Simulation summary

According to DFT (LDA), Zn₂AsBr in R3m has a calculated bandgap energy of 0.0 eV. At the DFT-PBEsol level, AlB₂P₂As in P3m1 ((101̄0) biaxial strain, ε = +3%) shows a calculated bandgap energy of 0.0 eV. According to hybrid DFT (HSE06), inverse perovskite Ca₃PbO has a calculated bandgap energy of 0.4 eV. At the MS2 level, Sc2InGaN4 in Cmmm shows a calculated bandgap energy of 0.4 eV.